freestanding ($\bar{1}$11)-oriented monoclinic Hf$_{0.5}$Zr$_{0.5}$O$_{2}$ (P21/c) thin film with a thickness of 5 cation layers, Hf and Zr in alternate planes, with 5 H2O taken up on each face per 44 Å² cell
functional: r2SCAN+rVV10
remark: not checked against measurements; some molecules are loosely bound and turn easily; sensitive to the arrangement of H
(d_1,2 − d$_{bulk}$)/d$_{bulk}$ for cation planes numbered from the face with higher E$_{vac}$: 0.0 %
(d_2,3 − d$_{bulk}$)/d$_{bulk}$ for cation planes numbered from the face with higher E$_{vac}$: 0.3 %

a 2-atom Ti cluster on β-Si3N4(10-10) with 4.5 NH2 and 4.5 NH per nm²
functional: r2SCAN+rVV10
remark: this method missed its lab check; reactions weren't searched for, so a lower one may exist
energy of the surface-bond-breaking configuration relative to the lowest-energy intact configuration: -2.33 eV